First-principles data

According to r2SCAN+rVV10, Na2MgZnBi2 (Ibam) has a ΔE_hull of 9 meV atom⁻¹, a cohesive energy (E_coh) of 2.20 eV per atom, a crystallographic density Dx of 5.71 g/cm^3 and a spin-orbit-corrected formation energy per atom of -0.368 eV per atom.
According to r2SCAN meta-GGA, HfLi2S3 (C2/m) has a Bader volume averaged over Li sites of 3.7 Å³, a Bader volume averaged over Hf sites of 12.0 Å³ and a Bader volume averaged over S sites of 29.1 Å³.
According to r2SCAN meta-GGA, AgSSe2Y4 (P2/m) (remark: metallic, and in good metals electrons carry most of the heat) has a Pugh's ductility index (B/G) of 2.17, a P-wave velocity VP of 4.66 km/s, a shear-wave speed cs of 2.49 km/s, a Debye velocity of 2.78 km/s, a Debye characteristic temperature of 288 K and a κL,min of 0.65 W m-1 K-1.
According to r2SCAN+rVV10, F5GeSe2 (C2/m) has an average Bader charge of Ge of 2.81 e, an average Bader charge of Se of 0.44 e and an average Bader charge of F of -0.74 e.
At the r2SCAN meta-GGA level, Au3Na2P2Rb (R-3m) shows a ΔE_hull of 13 meV atom⁻¹, a cohesive energy (E_coh) of 3.01 eV per atom, a crystallographic density Dx of 6.81 g/cm^3 and a spin-orbit-corrected formation energy per atom of -0.516 eV per atom.
At the r2SCAN meta-GGA level, Al2BNi6 (Fm-3m) shows an average Bader charge of Ni of -0.59 e, an average Bader charge of Al of 1.87 e and an average Bader charge of B of -0.19 e.
According to r2SCAN meta-GGA, the 193Ir Mössbauer effect in BaIrO6Ru (P312) has an Ir Mössbauer isomer shift with respect to iridium metal of -0.06 mm/s.
At the HSE06 hybrid DFT level, K2ErYTe4 (P2/m) (remark: 4f levels left out) shows a calculated minimum vertical gap between the valence and conduction bands of 1.96 eV, a calculated Eg (with SOC) of 1.65 eV and a calculated spin-orbit-corrected direct band-gap energy of 1.66 eV.
At the r2SCAN meta-GGA level, Cu2IrK2O6 (R-3m) shows a Fermi-level density of states g(EF) in the presence of SOC of 0.51 per eV per atom and an E_coh with spin-orbit coupling of 4.02 eV per atom.
According to r2SCAN meta-GGA, Mg3MoN4 (Pmn2_1) has an effective electron mass in the a direction of 2.4 m_e, an effective electron mass in the c direction of 2.8 m_e and an electron effective mass along the b axis of 12 m_e.
At the r2SCAN+rVV10 level, Cl4Cs2I2Sn (I4/mmm) shows a cell volume per atom of 34.8 Å³/atom.
According to r2SCAN+U, CaMn2O(PO4)2 (Pnma) has an electron effective mass along the b axis of 0.70 m_e and an effective electron mass in the c direction of 2.1 m_e.
According to r2SCAN+rVV10, Cs3LiPa3Se8 (R-3m) has a Bader volume averaged over Cs sites of 38.7 Å³, a Bader volume averaged over Li sites of 4.4 Å³, a Bader volume averaged over Pa sites of 21.6 Å³ and a Bader volume averaged over Se sites of 39.3 Å³.
According to r2SCAN meta-GGA, Ac2N6P2Ti (R-3m) has an electron occupation of the 3p subshell per phosphorus atom of 1.6, a mean energy of the filled phosphorus 3p states measured from the valence band edge of -5.85 eV, an electron occupation of the 2p subshell per nitrogen atom of 4.1 and a mean energy of the filled nitrogen 2p states measured from the valence band edge of -3.29 eV.
According to r2SCAN+rVV10 shifted to the HSE06 gap, CdH10C8O12 (P-1) has an absorption threshold for vertical transitions at α = 1 μm⁻¹ of 4.25 eV, a calculated absorption onset relative to the band gap of 0.15 eV, an absorption threshold for vertical transitions at α = 10 μm⁻¹ of 4.39 eV, a direct optical absorption coefficient α at λ = 589 nm of 0.00 per μm and an ideal PCE at 0.5 μm absorber thickness (direct transitions only) of 0.0 %.
According to r2SCAN+rVV10, Cd3(TeO3)2Br2 (C2/m) has a Bader volume averaged over Cd sites of 16.1 Å³, a Bader volume averaged over Te sites of 20.1 Å³, a Bader volume averaged over Br sites of 35.2 Å³ and a Bader volume averaged over O sites of 15.0 Å³.
At the r2SCAN meta-GGA level, NbO6Sr2Zr (Fm-3m) shows a reflectivity (450 nm) of 7 %, a reflectivity (550 nm) of 6 %, a reflectivity (633 nm) of 1 % and a reflectivity (650 nm) of 0.0 %.
According to r2SCAN meta-GGA, FeRu5 (Amm2) has a N(EF) of 0.74 per eV per atom.
At the r2SCAN meta-GGA level, GaIn2Zn (P4/mmm) shows an average Bader charge of Zn of -0.07 e, an average Bader charge of In of 0.08 e and an average Bader charge of Ga of -0.09 e.
At the r2SCAN+rVV10 shifted to the HSE06 gap level, CsBSe3 (Cc) shows an absorption threshold for vertical transitions at α = 1 μm⁻¹ of 2.80 eV, a calculated absorption onset relative to the band gap of 0.16 eV, an absorption threshold for vertical transitions at α = 10 μm⁻¹ of 3.09 eV, a direct optical absorption coefficient α at λ = 589 nm of 0.00 per μm and an ideal PCE at 0.5 μm absorber thickness (direct transitions only) of 6.6 %.
At the r2SCAN meta-GGA level, Hf2ZrNiCu2Ga3 (Amm2) shows a Fermi-level density of states g(EF) in the presence of SOC of 0.34 per eV per atom.
At the r2SCAN meta-GGA level, Co5GdP3 (Pnma) shows a Bader volume averaged over Gd sites of 14.6 Å³, a Bader volume averaged over Co sites of 10.5 Å³ and a Bader volume averaged over P sites of 14.1 Å³.
According to r2SCAN meta-GGA, Lu2Ge2O7 (P-1) has an enthalpy of formation of -2.78 eV per atom.
According to r2SCAN meta-GGA, ScHf4Rh5 (P4/mmm) has a volume-specific absorption cross-section σ_abs/V of a small sphere in H₂O (400–700 nm) of 21 μm²/μm³ and a volume-specific absorption cross-section σ_abs/V of a small sphere in H₂O (700–1350 nm) of 7.1 μm²/μm³.